Calculated properties

Crystal  Space group  System  Functional  Remark  Result
LiO2Cl  P42/ncm, No. 138  two-dimensional structure, 1 monolayer  LDA  -  electron affinity (EA) 1.9 eV
(100) Pt5W surface  Cmmm, No. 65  5.8 Å thick film  WC  doubtful: it includes the strain energy of another functional's geometry  surface energy per unit area 2.7 J m-2
CdNaCsO2  C2/c, No. 15  -  r²SCAN  -  electron effective mass 0.34 mₑ
(100) Zn3Mg2S5 surface  Imm2, No. 44  3.9 Å thick film  PET-OMat-S+D3(BJ) (machine-learned potential)  -  surface energy per unit area 0.6 J m-2